Calculated properties

| crystal | system | method | remark | result |
|---|---|---|---|---|
| cleavage of the SiH-Si bond beneath the dimer of the H-capped Si9 cage model of Si(100) by HF2⁻ in water | 3 further explicit waters, etchant at 1 mol/L, an alternative to the lowest path found, associative path | PBE0-D3(BJ)/SMD//B3LYP-D4 | this method missed its lab check; rough, as a constrained structure stands in for a saddle | Gibbs energy of activation at 25 °C taken as the largest increase from the reactants or any preceding minimum 111.1 kJ mol⁻¹ |
| reaction in which HO2⁻ in water oxidizes the silicon–silicon bond of the Si model cluster SiH2(SiH3)-SiH3 | 1 further explicit water, etchant at 1 mol/L, multistep oxidation | DLPNO-CCSD(T)/CBS//B3LYP-D4 plus ωB97M-V/SMD solvation | this method missed its lab check; with so few waters the barrier may be far off | Gibbs energy of activation at 25 °C taken as the largest increase from the reactants or any preceding minimum 31.6 kJ mol⁻¹; log10 of the pseudo-first-order Eyring rate constant per bond in s⁻¹ at 25 °C and 1 mol/L etchant 7.3 |
| aqueous Si-O scission with H2F3⁻ as the etching species (Si(OSiH3)2(OH)-OH cluster for SiO2) | 3 further explicit waters, etchant at 1 mol/L, an alternative to the lowest path found, associative path | r2SCAN-D4/SMD//B3LYP-D4 | this method missed its lab check | Gibbs energy of activation at 25 °C taken as the largest increase from the reactants or any preceding minimum 43.0 kJ mol⁻¹ |
| the aqueous cleavage of the Ge-O bond of Ge(OH)-OGeOH (a cluster model of GeO) by HF | 3 further explicit waters, etchant at 1 mol/L, an alternative to the lowest path found, associative path | ωB97M-V/C-PCM//B3LYP-D4 | this method missed its lab check; rough, as a constrained structure stands in for a saddle | Gibbs energy of activation at 25 °C taken as the largest increase from the reactants or any preceding minimum 36.4 kJ mol⁻¹ |
| the aqueous cleavage of the Ge-O bond of Ge(OH)3-OGe(OH)3 (a cluster model of GeO2) by OH⁻ | 2 further explicit waters, etchant at 1 mol/L, associative path | r2SCAN-D4/SMD//B3LYP-D4 | this method missed its lab check | Gibbs energy of activation at 25 °C taken as the largest increase from the reactants or any preceding minimum 30.7 kJ mol⁻¹; log10 of the pseudo-first-order Eyring rate constant per bond in s⁻¹ at 25 °C and 1 mol/L etchant 7.4 |
| aqueous Ge–O cleavage reaction between F⁻ and Ge(OH)3-OSiH3 (a molecular model of the oxide of SiGe) | 2 further explicit waters, etchant at 1 mol/L, associative path | ωB97M-V/C-PCM//B3LYP-D4 | this method missed its lab check | Gibbs energy of activation at 25 °C taken as the largest increase from the reactants or any preceding minimum 53.6 kJ mol⁻¹; log10 of the pseudo-first-order Eyring rate constant per bond in s⁻¹ at 25 °C and 1 mol/L etchant 3.4 |
| Si-C scission of SiF3-CH2NH2 by HF2⁻ in water, modelling a low-k film before or after plasma exposure | 3 further explicit waters, etchant at 1 mol/L, associative path | ωB97M-V/SMD//B3LYP-D4 | this method missed its lab check | Gibbs energy of activation at 25 °C taken as the largest increase from the reactants or any preceding minimum 122.4 kJ mol⁻¹; log10 of the pseudo-first-order Eyring rate constant per bond in s⁻¹ at 25 °C and 1 mol/L etchant -8.7; log10 of the dilute-limit bimolecular TST rate constant per bond in M⁻¹ s⁻¹ at 25 °C 5.8 |
| the aqueous cleavage of the Zn-S bond of Zn(OH)(H2O)2-SH (a cluster model of ZnS) by OH⁻ | 3 further explicit waters, etchant at 1 mol/L, hydrolysis | LC-ωPBE-D3(BJ)/SMD//B3LYP-D4 | this method missed its lab check; the metal has fewer neighbors than in many solids, so may react far more easily than its film; the metal may hold too few waters; ωB97M-V's barriers on metals are below measured ones | Gibbs energy of activation at 25 °C taken as the largest increase from the reactants or any preceding minimum 62.7 kJ mol⁻¹; log10 of the pseudo-first-order Eyring rate constant per bond in s⁻¹ at 25 °C and 1 mol/L etchant 1.8 |
| the aqueous oxidation of the Si-C bond of Si(OH)F2-CH2SiH3 (a cluster model of SiC or SiCO) by H2O2 with F⁻ | 3 further explicit waters, etchant at 1 mol/L, its parts already together, an alternative to the lowest path found, multistep oxidation | PBE0-D3(BJ)/SMD//B3LYP-D4 | this method missed its lab check | Gibbs energy of activation at 25 °C taken as the largest increase from the reactants or any preceding minimum 105.6 kJ mol⁻¹ |
| Si–N bond-breaking reaction between HF and SiF2-NH in the Si3N4 model ring SiF2NH(SiH2NH)3 under aqueous conditions | 3 further explicit waters, etchant at 1 mol/L, associative path | ωB97M-V/SMD//B3LYP-D4 | this method missed its lab check; ωB97M-V's Si-N barriers are far below those from measured etch rates | Gibbs energy of activation at 25 °C taken as the largest increase from the reactants or any preceding minimum 39.3 kJ mol⁻¹; log10 of the pseudo-first-order Eyring rate constant per bond in s⁻¹ at 25 °C and 1 mol/L etchant 5.9 |
| aqueous cleavage of the Si-O bond of SiH2(SiH3)-OH (a cluster model of silicon) by water (helped by H3PO4) | 3 further explicit waters, etchant at 1 mol/L, associative path | LC-ωPBE-D3(BJ)/SMD//B3LYP-D4 | this method missed its lab check | Gibbs energy of activation at 25 °C taken as the largest increase from the reactants or any preceding minimum 58.9 kJ mol⁻¹; log10 of the pseudo-first-order Eyring rate constant per bond in s⁻¹ at 25 °C and 1 mol/L etchant 2.5 |
| Si-O bond breaking by H2O in the water-solvated Si(OSiH3)F2-OSiH3 cluster model of SiO2 | 2 further explicit waters, in pure water, associative path | DLPNO-CCSD(T)/CBS//B3LYP-D4 plus ωB97M-V/SMD solvation | this method missed its lab check | Gibbs energy of activation at 25 °C taken as the largest increase from the reactants or any preceding minimum 71.7 kJ mol⁻¹; log10 of the pseudo-first-order Eyring rate constant per bond in s⁻¹ at 25 °C in pure water 0.2 |
| the aqueous cleavage of the Hf-O bond of Hf(OH)3-OZr(OH)3 (a cluster model of doped or mixed HfO2) by HF | 3 further explicit waters, etchant at 1 mol/L, a path on which the metal first binds the new group | r2SCAN-D4/SMD//B3LYP-D4 | this method missed its lab check; the metal has fewer neighbors than in many solids, so may react far more easily than its film; the metal may hold too few waters; ωB97M-V's barriers on metals are below measured ones; forms with a further bridge, which can be much lower, were left out | Gibbs energy of activation at 25 °C taken as the largest increase from the reactants or any preceding minimum 45.5 kJ mol⁻¹; log10 of the pseudo-first-order Eyring rate constant per bond in s⁻¹ at 25 °C and 1 mol/L etchant 4.8 |
| the aqueous oxidation of the Ge-Ge bond of Ge(OH)3-GeH3 (a cluster model of germanium) by ClO⁻ | 3 further explicit waters, etchant at 1 mol/L, one-step oxidation | ωB97M-V/C-PCM//B3LYP-D4 | this method missed its lab check; only the oxidant's O transfer was searched, and its Cl transfer may be much faster; ωB97M-V's barriers for Ge and SiGe are far above those from measured etch rates | Gibbs energy of activation at 25 °C taken as the largest increase from the reactants or any preceding minimum 69.1 kJ mol⁻¹; log10 of the pseudo-first-order Eyring rate constant per bond in s⁻¹ at 25 °C and 1 mol/L etchant 0.7 |
| Si(NH2)2(OH)-NHSiH3 + H3PO4 reaction in water (Si–N bond breaking, silicon nitride cluster model) | 1 further explicit water, etchant at 1 mol/L, an alternative to the lowest path found, associative path | PBE0-D3(BJ)/SMD//B3LYP-D4 | this method missed its lab check; the vibrations don't confirm a saddle; ωB97M-V's Si-N barriers are far below those from measured etch rates | Gibbs energy of activation at 25 °C taken as the largest increase from the reactants or any preceding minimum 33.4 kJ mol⁻¹ |
| Sn-O bond breaking by acid hydrolysis (H3O⁺, aqueous) in the SnF3-OSn(OH)3 cluster model of SnO2 | 3 further explicit waters, etchant at 1 mol/L, hydrolysis | ωB97M-V/SMD//B3LYP-D4 | this method missed its lab check; the metal has fewer neighbors than in many solids, so may react far more easily than its film; the metal may hold too few waters; ωB97M-V's barriers on metals are below measured ones; forms with a further bridge, which can be much lower, were left out | Gibbs energy of activation at 25 °C taken as the largest increase from the reactants or any preceding minimum 65.5 kJ mol⁻¹; log10 of the pseudo-first-order Eyring rate constant per bond in s⁻¹ at 25 °C and 1 mol/L etchant 1.3 |
| wet-etch step in which H3PO4 in water breaks the Ge-O bond of the GeO cluster model Ge(OH)-OGeOH | 3 further explicit waters, etchant at 1 mol/L, associative path | LC-ωPBE-D3(BJ)/SMD//B3LYP-D4 | this method missed its lab check; counts from a minimum that may not be reached; rough, as its top isn't a saddle | overall free-energy barrier ΔG‡ (25 °C, largest climb from the reactants or any earlier minimum, even an off-pathway one) 30.8 kJ mol⁻¹; log10 of the pseudo-first-order Eyring rate constant per bond in s⁻¹ at 25 °C and 1 mol/L etchant 7.4 |
| the aqueous cleavage of the Si-C bond of Si(OH)3-CH3 (a cluster model of a low-k organosilicate) by OH⁻ | 1 further explicit water, etchant at 1 mol/L, associative path | LC-ωPBE-D3(BJ)/SMD//B3LYP-D4 | this method missed its lab check; B3LYP-D4 and ωB97M-V disagree, so the saddle may be misplaced; with so few waters the barrier may be far off | Gibbs energy of activation at 25 °C taken as the largest increase from the reactants or any preceding minimum 120.5 kJ mol⁻¹; log10 of the pseudo-first-order Eyring rate constant per bond in s⁻¹ at 25 °C and 1 mol/L etchant -8.3 |
| Cl⁻ attack on a WO2(OH)-OWO2OH cluster representing WO3 with W–O bond rupture in aqueous medium | 3 further explicit waters, etchant at 1 mol/L, a path on which the metal first binds the new group | r2SCAN-D4/SMD//B3LYP-D4 | this method missed its lab check; rough, as its top isn't a saddle; the metal has fewer neighbors than in many solids, so may react far more easily than its film; the metal may hold too few waters; ωB97M-V's barriers on metals are below measured ones; forms with a further bridge, which can be much lower, were left out | Gibbs energy of activation at 25 °C taken as the largest increase from the reactants or any preceding minimum 43.2 kJ mol⁻¹; log10 of the pseudo-first-order Eyring rate constant per bond in s⁻¹ at 25 °C and 1 mol/L etchant 5.2 |
| Si–Si bond cleavage in the silicon cluster model SiH3-SiH3 by HF in water | no further explicit waters, etchant at 1 mol/L, direct path with no adduct | ωB97M-V/SMD//B3LYP-D4 | this method missed its lab check | Gibbs energy of activation at 25 °C taken as the largest increase from the reactants or any preceding minimum 186.9 kJ mol⁻¹; log10 of the pseudo-first-order Eyring rate constant per bond in s⁻¹ at 25 °C and 1 mol/L etchant -19.9; log10 of the dilute-limit bimolecular TST rate constant per bond in M⁻¹ s⁻¹ at 25 °C -19.9 |
| aqueous-phase silicon–nitrogen bond scission by H2F3⁻ in silicon oxynitride modeled as the Si(OSiH3)2(NH2)-NHSiH3 cluster | 3 further explicit waters, etchant at 1 mol/L, a second alternative to the lowest path found, associative path | PBE0-D3(BJ)/SMD//B3LYP-D4 | this method missed its lab check; ωB97M-V's Si-N barriers are far below those from measured etch rates | Gibbs energy of activation at 25 °C taken as the largest increase from the reactants or any preceding minimum 44.1 kJ mol⁻¹ |
| the aqueous cleavage of the Si-O bond of Si(OH)3-OH by water (helped by NH4⁺) | 3 further explicit waters, etchant at 1 mol/L, associative path | PBE0-D3(BJ)/SMD//B3LYP-D4 | this method missed its lab check | Gibbs energy of activation at 25 °C taken as the largest increase from the reactants or any preceding minimum 85.7 kJ mol⁻¹; log10 of the pseudo-first-order Eyring rate constant per bond in s⁻¹ at 25 °C and 1 mol/L etchant -2.2 |
| the aqueous cleavage of the Ga-P bond of Ga(OH)2(H2O)-PH2 (a cluster model of GaP) by HF | 3 further explicit waters, etchant at 1 mol/L, direct path with no adduct | PBE0-D3(BJ)/SMD//B3LYP-D4 | this method missed its lab check; the metal has fewer neighbors than in many solids, so may react far more easily than its film; the metal may hold too few waters; ωB97M-V's barriers on metals are below measured ones | overall free-energy barrier ΔG‡ (25 °C, largest climb from the reactants or any earlier minimum, even an off-pathway one) 73.0 kJ mol⁻¹; log10 of the pseudo-first-order Eyring rate constant per bond in s⁻¹ at 25 °C and 1 mol/L etchant 0.0 |
| F⁻-induced Si–N bond scission in SiF3-NHSi(OH)3 (a cluster representing silicon nitride) in water | 3 further explicit waters, etchant at 1 mol/L, an alternative to the lowest path found, associative path | ωB97M-V/C-PCM//B3LYP-D4 | this method missed its lab check; ωB97M-V's Si-N barriers are far below those from measured etch rates | Gibbs energy of activation at 25 °C taken as the largest increase from the reactants or any preceding minimum 64.9 kJ mol⁻¹ |